Computed values

Formula & Case & Method & Remark & Result \\
\hline
amorphous MoO$_3$ slab with a surface OH density of 4.1 per nm², modeling the native oxide on molybdenum & reaction OH* + aniline → NHPh* + H2O, 1.46 nm² cell, gas at 10 Pa & transition-state theory on optB88-vdW//r²SCAN+rVV10 & r2SCAN+rVV10 missed its lab check on sticking probabilities; an upper limit; one patch of a glass that a learned potential made; with estimated vibrations & log10 of the fraction of impinging molecules that react at 250 °C -7.7 \\
NH$_2$/NH-terminated a-Si$_3$N$_4$ (4.3 NH$_2$ nm⁻², 4.3 NH nm⁻²) & etch step (*N)2(*NH)Si(NH2) + HF(g) → (*N)2(*NH)SiF + NH3(g) (HF replacing NH2, with a neighbouring group of the surface as the proton's relay), at the Si that starts bonded to N at 1.71, N at 1.71, N at 1.81 and N at 1.85 Å, whose 1.71 Å bond breaks, 1.16 nm² cell & transition-state theory on r²SCAN+rVV10 & this method missed its lab check on barriers; its edge-sharing tetrahedra may be unusually reactive; one patch of a glass that a learned potential made; one site of one small amorphous model; other bonds change too; the surface is metastable, as it has a lower form & log10 of the elementary-step rate per free surface site in s⁻¹ from the gas at p = 1 Torr and T = 25 °C -5.6; log10 of the elementary-step rate per free surface site in s⁻¹ from the gas at p = 1 Torr and T = 250 °C -2.6; log10 of the elementary-step rate per free surface site in s⁻¹ from the gas at p = 1 Torr and T = 600 °C -1.0 \\